Calculated properties

compound & symmetry & system & method & remark & result & observed \\
\hline
MnCoB2P2 & Pm & - & GGA-PBEsol & - & E_f -0.2 eV per atom & - \\
Co3AlB6O15 & R3 & - & r²SCAN & - & magnetization M 0.0 μB/atom & - \\
rhombohedral double perovskite Ba2BiTaO6 & - & -1% (0001) biaxial strain & PET-MAD-S 1.6 (machine-learned potential) & - & mean atomic volume 16 Å³/atom & - \\
ordered Mg0.5Hg0.5Se & R3m & - & r²SCAN0 & - & calculated electronic band gap 2.1 eV & - \\
lead strontium fluoride PbSrF4 & R-3m & - & PET-MAD-S 1.6 (machine-learned potential) & - & C44 30.01 GPa; Hill-averaged Poisson ratio 0.323; polycrystalline longitudinal sound velocity 4.323 km s⁻¹; transverse elastic wave velocity in the polycrystal 2.213 km s⁻¹; θ_D from elastic constants 288.2 K & - \\
K2MnF4 & I4/mmm & +0.75% uniaxial strain along [110] & r²SCAN & - & magnetization M 0.0 μB/atom & - \\
potassium lanthanum vanadium oxide KLaV2O6 & P4/mmm & - & GGA-PBE & - & mean atomic volume 12 Å³/atom & - \\
CdGeI4 & Pm & uniaxial strain ε = -1.5% along [010] & PBE+D3(BJ) & - & longest I–neighbour distance in the first coordination sphere 3.019 Å; mean ε_trans 0.422 % & - \\
ordered Sn0.25Ge0.25Si0.5O2 & Pm & +1.5% (001) biaxial strain & rigid-ion Morse (force field) & - & energy relative to the unstrained structure 5.729 meV/atom; average in-plane stress (σ_xx + σ_yy)/2 (tensile > 0) 6.326 GPa & - \\
palladium niobium sulfide Pd3Nb2S8 & Pbam & -2.25% (001) biaxial strain & GGA-PBE & - & energy relative to the unstrained structure 3.207 meV/atom; average in-plane stress (σ_xx + σ_yy)/2 (tensile > 0) -1.124 GPa & - \\
magnesium cobalt aluminum oxide MgCo3Al8O16 & P-4m2 & - & r²SCAN & - & magnetization M 0.1 μB/atom & - \\
bismuth titanium aluminum oxide BiTiAl2O6 & R3 & - & GGA-PBEsol & - & calculated electronic band gap 0.0 eV & - \\
MoSSe & - & two-dimensional structure & GFN1-xTB (tight binding) & without LO-TO splitting & highest phonon wavenumber at q = 0 (without LO–TO splitting) 377 cm-1 & - \\
Ta2O5 & Cmmm & +1.5% uniaxial strain along [100] & GGA-PBE & - & softest optical mode frequency at q = 0 (negative if unstable) -25.59 cm-1 & - \\
Hf2Ni2Sn & P4/mbm & +2.25% uniaxial strain along [100], other dimensions held & GGA-PBE & - & mean nearest-neighbour (NN) spacing 2.648 Å; shortest center-to-vertex distance in the Ni coordination polyhedron 2.537 Å; longest Ni–neighbour distance in the first coordination sphere 2.860 Å & - \\
ordered MgS0.5Se0.25Te0.25 & R3m & - & GGA-PBEsol & - & hole effective mass (harmonic mean over directions) 0.458 m₀ & - \\
iron nickel oxide FeNiO2 & Fd-3m & - & LDA & not the ground state; doubtful: it includes the strain energy of another functional's geometry & E_f -0.9 eV per atom & - \\
vanadium cobalt boride V3Co3B & Fd-3m & - & GGA-PBE & - & lattice parameter a 10.80 Å & - \\
SnGe4SiN8 & Pm & - & MACE-MPA-0+D3(BJ) (machine-learned potential) & - & softest optical mode frequency at q = 0 (negative if unstable) 79.71 cm-1 & - \\
ordered Sn0.75Ge0.25S2 & - & two-dimensional structure & PW91 & - & conduction-band effective mass 0.39 m₀ & - \\
SrTiSi2 & Pmc21 & at 2 GPa & GGA-PBEsol & - & density of states N(E) averaged over approximately E_F ± 0.2 eV 0.840 states/eV per atom & - \\
wurtzite magnesium selenide & - & - & GGA-PBEsol & - & calculated electronic band gap 2.5 eV & MgSe (zinc blende, F-43m): band gap = 4.05 eV (300 K) \\
rutile-type vanadium(II) fluoride & - & -0.5% (001) biaxial strain & MACE-MPA-0 (machine-learned potential) & without LO-TO splitting & highest phonon wavenumber at q = 0 (without LO–TO splitting) 429 cm-1 & - \\
tetragonal perovskite strontium stannate & - & - & PBE0 & - & calculated electronic band gap 4.2 eV & SrSnO3 (Pnma): optical gap = 3.88 eV (298 K, direct allowed, undoped sample, UV-visible absorption) \\